DFT results

Ag3 Ni2 Y3 in P-62m, No. 189, (0001) in-plane biaxial strain of +2%
functional: GGA-PBEsol
calculated energy band gap: 0.00 eV

Bi1 Sb1 Se2 Te1 in P3m1, No. 156
functional: GW (G₀W₀@r2SCAN)
calculated energy band gap: 0.87 eV
experimental value: Bi1 Sb1 Se2 Te1 (phase not stated): band gap = 0.3 eV (single crystal, approximate, bulk gap of topological insulator)

In1 La1 O4 Rb2 in P2/m, No. 10, using the Rb2LaYO4 cell parameters
functional: HSE06
remark: doubtful
m_h* (harmonic average over directions): 1.603 m0

Al1 Cs1 Te2 in C2/c, No. 15
functional: SCAN
mean atomic volume: 41.4 Å³/atom